DFT results

crystal	space group	method	piezoelectric stress coefficient e_33 maximized over crystal orientation [C/m2]	piezoelectric coefficient d_33 maximized over crystal orientation [pC/N]	highest piezoelectric d constant for shear deformation [pC/N]	hydrostatic piezoelectric strain coefficient (magnitude) [pC/N]	max. longitudinal piezo voltage constant g [mV m/N]	highest thickness coupling coefficient k_t² [%]
SiP2S6	R3	r2SCAN+rVV10 and r2SCAN	0.26	3.8	7.4	0.7	38.4	0.5
wurtz-kesterite Li2CoSnS4	-	r2SCAN and PBEsol+U	0.23	4.6	7.4	0.5	61.0	0.9
ZrGeTeSe3	Cmc21	r2SCAN+rVV10 and r2SCAN	0.18	4.9	10.1	3.8	52.1	0.7
germanium monoxide (GeO)	P212121	r²SCAN	0.28	12.9	58.4	0.0	101	1.1